{"compound": "TlBiP2Se6", "space_group": "P21/c", "method": "r2SCAN+rVV10 shifted to the HSE06 gap", "refractive index at 589 nm at 4° to the c axis": 3.64, "real part of the refractive index for E ∥ b at 589 nm": 3.65, "n(589 nm) nearly ⊥ bc": 3.71}
{"compound": "VCaO2", "space_group": "R-3m", "method": "r2SCAN+U shifted to the HSE06 gap", "refractive index perpendicular to the c axis at 589 nm": 2.18, "nc(589 nm)": 2.27}
{"compound": "ZrK2Ge2O7", "space_group": "C2/c", "method": "r2SCAN shifted to the HSE06 gap", "index of refraction at 589 nm for light polarized perpendicular to the ab-plane": 1.74, "refractive index na at 589 nm": 1.78, "real part of the refractive index for E ∥ b at 589 nm": 1.80}
{"compound": "CrCuF5", "space_group": "C2/m", "method": "r2SCAN+U shifted to the HSE06 gap", "n (λ = 589 nm, E nearly ⊥ ab)": 1.49, "real part of the refractive index for E ∥ b at 589 nm": 1.57, "refractive index n at 9° from [100] (λ = 589 nm)": 1.61}
{"compound": "K2HBO2", "space_group": "Cmc2_1", "method": "r2SCAN shifted to the HSE06 gap", "refractive index na at 589 nm": 1.63, "real part of the refractive index for E ∥ b at 589 nm": 1.58, "nc(589 nm)": 1.57}
{"compound": "MnGeCl4", "space_group": "C2/m", "method": "r2SCAN+U+rVV10 shifted to the HSE06 gap", "n(589 nm) nearly ⊥ bc": 2.03, "real part of the refractive index for E ∥ b at 589 nm": 2.12, "refractive index at 589 nm at 4° to the c axis": 2.16}
{"compound": "SrBiO2(NO3)", "space_group": "Cm", "method": "r2SCAN shifted to the HSE06 gap", "refractive index at 589 nm at 12° to the c axis": 1.91, "real part of the refractive index for E ∥ b at 589 nm": 1.95, "refractive index n at 11° from [100] (λ = 589 nm)": 1.95}
{"compound": "CaK2I2Cl2", "space_group": "I4/mmm", "method": "r2SCAN shifted to the HSE06 gap with spin–orbit coupling", "refractive index perpendicular to the c axis at 589 nm": 1.76, "nc(589 nm)": 1.80}
{"compound": "Na4P2S6", "space_group": "C2/m", "method": "r2SCAN shifted to the HSE06 gap", "index of refraction at 589 nm for light polarized perpendicular to the ab-plane": 2.00, "refractive index na at 589 nm": 2.11, "real part of the refractive index for E ∥ b at 589 nm": 2.15}
{"compound": "RbBe4B3O9", "space_group": "Pnma", "method": "r2SCAN shifted to the HSE06 gap", "refractive index na at 589 nm": 1.57, "real part of the refractive index for E ∥ b at 589 nm": 1.60, "nc(589 nm)": 1.55}
{"compound": "InRb2P2S7", "space_group": "C2/m", "method": "r2SCAN+rVV10 shifted to the HSE06 gap", "refractive index n at 15° from [100] (λ = 589 nm)": 2.08, "real part of the refractive index for E ∥ b at 589 nm": 2.25, "refractive index at 589 nm at 35° to the c axis": 2.25}
{"compound": "MnSc2UO8", "space_group": "Cmmm", "method": "r2SCAN+U shifted to the HSE06 gap", "refractive index na at 589 nm": 2.42, "real part of the refractive index for E ∥ b at 589 nm": 2.19, "nc(589 nm)": 2.51}
{"compound": "ZrMgSe3", "space_group": "P2_1/m", "method": "r2SCAN+rVV10 shifted to the HSE06 gap", "refractive index n at 31° from [100] (λ = 589 nm)": 3.13, "real part of the refractive index for E ∥ b at 589 nm": 3.71, "refractive index at 589 nm at 42° to the c axis": 3.86}
{"compound": "C22H26O6S", "space_group": "Amm2", "method": "r2SCAN+rVV10 shifted to the HSE06 gap", "refractive index na at 589 nm": 1.92, "real part of the refractive index for E ∥ b at 589 nm": 1.73, "nc(589 nm)": 1.73}
{"compound": "silver hexafluoroantimonate", "space_group": "P-31c", "method": "r2SCAN shifted to the HSE06 gap", "refractive index perpendicular to the c axis at 589 nm": 1.50, "nc(589 nm)": 1.52}
{"compound": "FeTaO4", "space_group": "Pnc2", "method": "r2SCAN+U shifted to the HSE06 gap", "refractive index na at 589 nm": 2.36, "real part of the refractive index for E ∥ b at 589 nm": 2.36, "nc(589 nm)": 2.26}
{"compound": "Cs3B6H12S4Br", "space_group": "P6_3mc", "method": "r2SCAN shifted to the HSE06 gap", "refractive index perpendicular to the c axis at 589 nm": 1.80, "nc(589 nm)": 1.81}
{"compound": "Y2GeTaN5", "space_group": "Cmc2_1", "method": "r2SCAN shifted to the HSE06 gap", "refractive index na at 589 nm": 3.19, "real part of the refractive index for E ∥ b at 589 nm": 3.00, "nc(589 nm)": 2.94}
{"compound": "FeNiMg14O16", "space_group": "P4/mmm", "method": "r2SCAN+U shifted to the HSE06 gap", "refractive index perpendicular to the c axis at 589 nm": 1.76, "nc(589 nm)": 1.79}
{"compound": "Cs2EuMgSb2", "space_group": "P-4m2", "method": "r2SCAN+rVV10 shifted to the HSE06 gap", "refractive index perpendicular to the c axis at 589 nm": 2.96, "nc(589 nm)": 2.77}
{"compound": "Fe2NaI2Br6", "space_group": "P-1", "method": "r2SCAN+U+rVV10 shifted to the HSE06 gap", "index of refraction at 48° to the b-axis for a wavelength of 589 nm": 2.05, "refractive index at 589 nm at 16° to the c axis": 2.42, "refractive index n at 22° from [100] (λ = 589 nm)": 2.75}
{"compound": "Au2CaS2", "space_group": "I4_1/amd", "method": "r2SCAN shifted to the HSE06 gap", "refractive index perpendicular to the c axis at 589 nm": 3.12, "nc(589 nm)": 2.94}
{"compound": "PuRb2Br4Cl2", "space_group": "C2/m", "method": "r2SCAN+rVV10 shifted to the HSE06 gap", "refractive index n at 33° from [100] (λ = 589 nm)": 1.88, "index of refraction at 4° to the b-axis for a wavelength of 589 nm": 1.95, "refractive index at 589 nm at 27° to the c axis": 1.97}
{"compound": "Ag3Mo3O13As", "space_group": "P-1", "method": "r2SCAN shifted to the HSE06 gap", "refractive index at 589 nm at 32° to the c axis": 2.32, "refractive index n at 23° from [100] (λ = 589 nm)": 2.35, "refractive index at 589 nm nearly normal to the ac plane": 2.49}